Simulation summary

According to PBEsol, HfZr2TiO8 in C222, orthorhombic (uniaxially strained by -1% along [100]) has a mean atomic volume of 13.4 A^3/atom.
At the PBE+U level, Li2CoVF7 in Imma shows a total magnetic moment per atom of 0.09 Bohr magnetons per atom.